Simulation summary

CdZn₃S₂Se₂ (Cm, no. 8) | PET-OMat-S (machine-learned potential) | volume: 23.3 Å³ per atom
Sn₂As₂Se₅ (P3̄m1, no. 164), Br-for-Se substitution (next to 3 As), 1/20 substitution | HSE06 (remark: doubtful: it includes the strain energy of another functional's geometry) | substitution energy: -0.51 eV
ZrSn₃S₆Se₂ (P3m1, no. 156), Sb-for-Se substitution (next to 3 Zr), 1/6 substitution | r²SCAN+rVV10 (remark: doubtful: the moment doesn't fit the electron count, so bands are partly filled on this k-mesh) | calculated gap between filled and empty levels: 0.000 eV
Cu₂CdGeSTe₃ (Cm, no. 8), (010) slab, t_film = 4.2 Å | PET-MAD-S 1.6 (machine-learned potential) | surface energy: 0.39 J/m²
Mg2SeTe (R-3m), (10-10) surface, 10.4 Å film | LDA | electron affinity: 4.03 eV
InAl₄P₅ (I4̄m2, no. 119), neutral Al antisite on the In site, 50-atom simulation cell | PBE0 | calculated widest gap near the Fermi level: 2.926 eV | calculated gap between filled and empty levels: 2.926 eV
Al₅B₂₀C₂N₂₃ (P1, no. 1), two solute atoms near each other | r2SCAN | lattice constant a: 6.574 Å | lattice constant b: 8.126 Å | lattice constant c: 7.954 Å | shortest distance between the two C atoms: 1.750 Å
CuAl2-type diiron boride | PBEsol | formation energy: -0.37 eV per atom; vs expt.: formation enthalpy -71 kJ/mol, or -0.245 eV/atom
BeSnSb₂ (I4̄2d, no. 122) | PBEsol | formation energy: 0.04 eV per atom
TiTa₂W₃ (P4/mmm, no. 123), Hf-for-Ta substitution, 1/8 substitution | HSE12s | density of states within about 0.4 eV of the Fermi level: 0.964 states/eV per atom
V₃P (Pm3̄n, no. 223) | PBEsol (remark: doubtful: the average over energy may be far from the value at the Fermi level itself, and can even change the other way) | density of states within about 0.4 eV of the Fermi level: 0.787 states/eV per atom
Fe₄Co₄Ni₅ (I4/m, no. 87), (100) slab, t_film = 4.5 Å | PBEsol | work function: 4.48 eV
TlGeSbBr₆ (P312, no. 149), neutral Br-site vacancy, 27-atom simulation cell | HSE06 | calculated gap between filled and empty levels: 1.338 eV | net spin moment of the cell: 1 μB | largest spin moment on one atom: 0.523 μB
Y2ScAlO6 (P21/c), La substituting for Y, 1 in 8 | r2SCAN | calculated widest gap near the Fermi level: 5.081 eV | calculated gap between filled and empty levels: 5.081 eV
V₃Ag₂ (I4/mmm, no. 139) | PBEsol (remark: without LO-TO splitting) | highest zone-center phonon: 309 cm⁻¹
FeCo3Ga2 (P4/mmm), (110) surface, 8.0 Å film | r2SCAN | work function: 4.74 eV